Ba3Sr6Ca2 (space group C2/m) by r2SCAN -> relative change in magnetic moment per unit volumetric strain, (dM/M)/(dV/V) 0.04, B 10.6 GPa